Calculated properties

corundum (Al₂O₃), fluorine incorporated on the oxygen sublattice complexed with an oxygen monovacancy (F_{O}–V_{O}), charge +1, atom: O with 4 Al at 1.88 to 1.96 Å, 2.6 Å from the defect; PBEsol ΔSCF on r2SCAN geometries (remark: such values missed their lab check); O 1s core-level binding energy shift from the defect-free crystal 0.48 eV
isolated Cu atom adsorbed on Ru(0001) covered by two pseudomorphic Au overlayers; PBEsol (remark: the same calculation in r2SCAN+rVV10 missed its lab check on metal adatoms; the added element's arrangement is assumed); E_b of the adatom relative to the free atom (negative = bound) -2.788 eV
amorphous InGaZnO4 of low density (4.75 g/cm³), Ga atom (bonded to 4 O; 2.82 Å from the defect) at interstitial H (charge -1; as a hydroxyl; nearest metals Ga at 2.3 Å, Zn at 2.5 Å, Ga at 2.7 Å, Ga at 2.8 Å and Zn at 3.0 Å); r2SCAN (remark: such values missed their lab check; a learned potential made the glass; it may ionize in a larger cell; metals trap two of the electrons, and in HSE06 such forms are almost never as stable as charge +1; includes a lasting rearrangement of the glass); nuclear quadrupole coupling constant C_Q of ⁷¹Ga -12.3 MHz; quadrupolar asymmetry parameter η_Q 0.89
perovskite-type BaTiO₃, epitaxial (001) film at -2% misfit strain, P4mm symmetry, a_pc ≤ b_pc, single-domain state at 0 K, strain held fixed; PBEsol (remark: the same calculation in r2SCAN+rVV10 missed its lab check; the cell is polar, so this may be a frozen ferroelectric's response; r2SCAN+rVV10 missed a lab check of how strain shifts anatase's soft mode); P_ind normal to the film (E = 1 MV/cm, softer sense) 2.03 μC/cm2; stored energy density U (E = 1 MV/cm, out of plane, softer polarity) 1.02 J/cm³
hafnon (HfSiO₄), hafnium monovacancy (V_{Hf}), charge -3, spin 1/2, about Cs symmetry, nucleus: Hf with 8 O at 1.96 to 2.36 Å, 2.35 Å from the atom with the most spin; PBEsol on HSE06 geometries (remark: this charge is never the stable one; the isotropic part lacks core polarization); ¹⁷⁷Hf Fermi contact hyperfine interaction -10.2 MHz; axial part (A∥ − A_iso)/2 of the ¹⁷⁷Hf hyperfine tensor -0.40 MHz
alpha-quartz SiO2 [P3221], interstitial O, charge +1, spin 1/2, about C1 symmetry; PBEsol on HSE06 geometries; integrated spin density summed over all O sites 1.00 electrons; integrated spin density summed over all Si sites 0.00 electrons
BF₃ adsorbed on the Mo(110)(2×1)-O surface with O in threefold hollows at 1/2 ML, non-dissociative adsorption, θ = 0.89 nm⁻²; rev-vdW-DF2 (remark: not checked against measurements); E_ads (negative for stable adsorption) -0.63 eV
HfO₂ (amorphous, initially bare) after HCl adsorption to a surface coverage of 15.1 per square nanometer, surface unit cell of 1.20 nm²; r2SCAN+rVV10 (remark: a rebuilt layer, which a real surface needn't reach; from a provisional projection; one patch of a glass that a learned potential made); mean ICOHP per Cl–Hf bond, added Cl with 1 Hf neighbours -4.93 eV; average covalent bond order ICOBI between Cl and Hf for newly added Cl bonded to 1 Hf 0.83
Zn-Zr co-doped h-BN-like AlN (16.7% Zn, 16.7% Zr of cation sites), constrained to be planar, cell and ions relaxed to zero stress, single Al₃₂Zn₈Zr₈N₄₈ SQS cell; r2SCAN+rVV10 (remark: not checked against measurements); a-axis lattice constant 3.388 angstrom; lattice constant c 4.364 angstrom
Si(100)-(2×1), with one H on each dimer atom, etch step (*Si)2(*SiH)Si(OH) + H2O(g) + NH3(g) → (*Si)(*SiH)Si(OH)2 + *SiH + NH3(g) (H2O breaking the Si-Si back bond, with NH3 as the proton's relay), 1.18 nm² cell; HSE06-D3(BJ)//r2SCAN+rVV10 (remark: its k-points omit Γ, so the gap may be too wide; the saddle covers only a later part of the step); calculated transition-state bandgap of the thin slab with surface states 1.93 eV
the gas-phase dissociative ionization e⁻ + GeMeF → GeF⁺ + CH3 + 2 e⁻; CCSD(T)//ωB97X-D3(BJ) (remark: not checked against measurements); 0 K thermochemical limit for the reaction 10.28 eV
amorphous InGaZnO_x (In/Ga/Zn molar ratio 3/1/2), O atom (bonded to 2 In and 2 Zn; 3.58 Å from the defect) at an O vacancy (charge +2; the missing O was bonded to 1 In, 1 Ga and 2 Zn; nearest metals Zn at 2.3 Å, In at 2.7 Å, Zn at 2.7 Å, Ga at 2.9 Å and Ga at 3.3 Å); r2SCAN (remark: not checked against measurements; a learned potential made the glass; without the cell's charged background, about 0.2 eV higher per unit of positive charge; with the core hole its sign may differ); O 1s BE shift (initial state only) vs. mean O BE of the defect-free film 0.37 eV; initial-state oxygen 1s core-electron binding energy minus that of the same atom without the defect -0.29 eV
amorphous SiOCN with 11 at.% H (Si₄₀O₄₀N₁₈C₁₀H₁₄ model), one N2 molecule, at one cell's bottleneck, in a ring of 10 Si, 2 C, 2 N and 6 O atoms, centred 2.19 Å from the nearest atom of the undisturbed glass, closest contact N to H 2.31 Å, at the transition state; r2SCAN+rVV10 (remark: the glass is a bond-switching model; for the intact gas, which may also react with the glass); molecular Bader charge -0.04 e; guest molecule bond length 1.112 angstrom; Δr_max of the host atoms 0.23 angstrom; glass strain energy 0.25 eV
La on Hf's site in a stack of monoclinic HfO₂(001) between Ti₃AlC(001) electrodes, 2.8 Å off the electrode's outermost plane at interface 1, site: 6 O, 7.5×10¹³ per cm²; PBEsol (remark: one site in one model; not checked against measurements); formation energy at the electrode Fermi level, referenced to dhcp La and hcp Hf -0.88 eV
O_i near the a-Al₂O₃/a-InGaZnO₄ interface, z = 0.5 Å into a-InGaZnO₄ (z = 0 at interface 1), nearest bonded atoms 1 O at q = +2, 2 Ga and 1 Zn at q = -2; HSE06 (remark: one site in one model; the defect moves or rebonds away from this site; this method missed its lab check); isotropic part of the 17O hyperfine tensor at the atom with the largest spin, charge state -1 -48.4 MHz
gas-phase dissociation PMe3 → PMe2 + CH3; CCSD(T)//ωB97X-D3(BJ) (remark: not checked against measurements); bond dissociation energy at 0 K 3.11 eV
interstitial Mn in amorphous SiO₂, in charge state +1, E_F = (E_VBM + E_CBM)/2, averaged over the most favourable site per cell; PBEsol on r2SCAN geometries (remark: not checked against measurements; a learned potential made the glass); insertion energy relative to bulk Mn 3.37 eV; insertion energy relative to an isolated Mn atom -1.18 eV
amorphous Ga-Zn-O with Ga:Zn = 1:5, O atom (bonded to 4 Zn; 2.42 Å from the defect) at an O vacancy (charge +2; the missing O was bonded to 4 Zn; nearest metals Zn at 1.9 Å, Zn at 2.4 Å, Zn at 2.7 Å, Zn at 2.8 Å and Ga at 3.1 Å); r2SCAN (remark: not checked against measurements; a learned potential made the glass; includes a lasting rearrangement of the glass; without the cell's charged background, about 0.2 eV higher per unit of positive charge; with the core hole its sign may differ); O 1s BE shift (initial state only) vs. mean O BE of the defect-free film 0.82 eV; initial-state oxygen 1s core-electron binding energy minus that of the same atom without the defect 0.74 eV
reaction WO₂Cl₂* + SiCl₃* → WO₂Cl* + SiCl₄* on the Si-terminated tetragonal WSi₂(112) surface; r2SCAN+rVV10//rev-vdW-DF2 (remark: the same calculation in rev-vdW-DF2 missed its lab check; a lower path, on which other bonds change too, may exist; a much lower path may exist; further bonds break past the saddle); activation energy E_a (reference: reactants adsorbed separately) 1.71 eV